Formula, Space group, System, Method, Remark, Result
trigonal Al3 In1 N6 Sc2, "P-3m1, no. 164", +0.8% (0001) biaxial strain, hybrid DFT (HSE06), -, volume 10.1 Å^3/atom
Rb2KTeH, P4/mmm, -, PET-OMat-S (machine-learned potential), -, ΔEf -0.67 eV per atom
tetragonal Ge1 Mg1 N2, "I-42d, no. 122", -, revTPSS, -, me* 0.22 m₀
VNbMo6, Amm2, -, AM05, -, theoretical E_gap 0.00 eV
CdZn3Se2Te2, Cm, +2.4% biaxial strain in the (001) plane, Stillinger-Weber (force field), -, lowest optical phonon frequency at Γ (imaginary shown as negative) 70.33 cm⁻¹
rhombohedral B1 Nb2, "R-3m, no. 166", -, PBEsol+DMFT, -, max. long-lived d moment (PM state) 0.164 μ_B; largest equal-time local magnetic moment of any d shell 1.768 μ_B; quasiparticle mass enhancement 1.122
monoclinic Ca1 Cd2 Na2 Te4, "C2/m, no. 12", -, DFT (PBEsol), -, lowest optical phonon frequency at Γ (imaginary shown as negative) 32.86 cm⁻¹
rhombohedral Hg1 I1 Li1 Se1, "R3m, no. 160", -, PET-OMat-S (machine-learned potential), without LO-TO splitting, highest-frequency Γ mode without LO–TO splitting 315 cm⁻¹